Simulation summary

Q: What does one-shot HSE06 on r²SCAN+rVV10 orbitals and geometries give for a freestanding (011)-oriented HfO2 thin film 8 cation layers thick, cut from the ferroelectric orthorhombic Pca2_1 phase (polar axis ∥ c, 1 × (O → N at the P+ surface, O → F at the P− surface)/37 Å²) (remark: not checked against measurements; the k-mesh can miss a band edge)?
A: The EA (bulk band edge, positive polar face) is 0.94 eV and the electron affinity from the bulk CBM at the negative polar surface is 1.12 eV.